DFT results

compound, space group, case, theory, remark, calculated widest DOS gap near the Fermi level E_F [eV], calculated occupied-unoccupied gap [eV], total magnetic moment per cell [Bohr magnetons], maximum local spin moment [Bohr magnetons]
NiBF5, C2/c, "sulfur atom occupying a fluorine lattice site (S_F) (site 1 of 3), 1 in every 20 substituted", HSE06, not the ground state, 2.760, 2.760, 9, 1.803